First-principles data

Within RPBE, Zn at the coincidence interface of Cu(111) with Si-terminated 3C-SiC(111) (one solute atom per 0.72 nm², matched at 13:9 surface cells, rotated by 13.9°, SiC strained by -1.4% and -1.4%) (remark: the same calculation in r2SCAN missed its lab check; an idealized interface, with no sites tried inside the SiC; the conductor would break within itself first; includes a transfer of charge that parted faces wouldn't have) is found to have a Rice-Wang change in work of separation per solute atom, solute on the SiC fracture surface (negative if embrittling) of -0.80 eV. Within DFT-r2SCAN, an O atom (bonded to 1 In and 2 Ga; to 1 In, 2 Ga and 1 Zn without the defect; 2.40 Å from the defect) at an O vacancy holding two H (charge +2; as one H on metal and a hydroxyl; the missing O was bonded to 2 In and 2 Zn; nearest metals In at 2.0 Å, In at 2.2 Å, Zn at 2.2 Å, Zn at 2.3 Å and Ga at 3.4 Å) in amorphous InGaZnO4 of low density (5.24 g/cm³) (remark: such values missed their lab check; a learned potential made the glass; the sign means little, as η is near 1) is found to have a ¹⁷O quadrupole coupling C_Q (eQV_zz/h) of -4.47 MHz and an EFG tensor asymmetry of 0.96. Within ωB97M-V//ωB97X-D3(BJ), gaseous Nb(NtBu) (name: (tert-butylimido)niobium) (remark: the doublet is spin-contaminated, so the true gap may differ much) is found to have an electronic energy of the S = 1/2 state relative to the S = 3/2 state of 0.20 eV. Within DFT-PBEsol, S at the Σ5 (001) twist GB in fcc Cu (one segregated atom for every 0.64 nm² of boundary) (remark: only its sign in r2SCAN was checked against measurements) is found to have a ΔW_sep per solute atom (Rice-Wang), solute at the most stable site of either fracture surface, negative for embrittlement of -1.95 eV. Ta3S2 in Aem2 (r²SCAN geometry, c < a < b setting) was studied in r2SCAN + Boltzmann transport with a constant relaxation time (remark: this method missed its lab check on Hall coefficients for a constant mean free path; its Fermi surface is small, so slight doping could change this greatly; so anisotropic that a polycrystal's value can lie far from the mean), where its ordinary Hall effect (OHE) coefficient in a weak a-axis magnetic field at 295 K (negative for electrons) equals 181 ×10⁻¹⁰ m³/C, its ordinary Hall coefficient for B ∥ b and ω_cτ ≪ 1 at 295 K (R_H < 0 for electrons) equals -55.4 ×10⁻¹⁰ m³/C, its normal Hall coefficient at 295 K in a weak magnetic field parallel to c (negative for n-type conduction) equals -115 ×10⁻¹⁰ m³/C and its ordinary Hall effect (OHE) coefficient averaged over orientations at 295 K (weak field, negative for electrons) equals 3.62 ×10⁻¹⁰ m³/C. Within r2SCAN+rVV10, the reaction NMe3 → C3H8N* + H* (by C-H scission, with the H going to the surface's N; NMe3 = trimethylamine) on pristine (100) surface of TiN (surface cell area 1.16 nm²) is found to have a Bader atomic charge of the Ti atom taking part in the reaction, at the transition state of 1.89 e, a Bader atomic charge of the N atom taking part in the reaction, at the transition state of -1.72 e, a Bader atomic charge of the C atom taking part in the reaction, at the transition state of -0.07 e and a Bader atomic charge of the H atom taking part in the reaction, at the transition state of 0.35 e. Within r2SCAN+rVV10, wurtzite AlN with 25% Cr on the cation sublattice (fully relaxed Al36Cr12N48 supercell, one special quasi-random structure) is found to have an effective number of nearest neighbors of Al of 4.0, an average first-shell bond length of Al of 1.887 Å, an effective number of nearest neighbors of Cr of 3.9, an average first-shell bond length of Cr of 1.963 Å, an effective number of nearest neighbors of N of 3.9 and an average first-shell bond length of N of 1.903 Å. the reaction SiI4* → SiI3* + I* on Si-terminated ZrSi2(021) (axes c < a < b) was studied in optB88-vdW//rev-vdW-DF2 (remark: not checked against measurements), where its energy change of the surface reaction, each species adsorbed on its own equals -1.13 eV.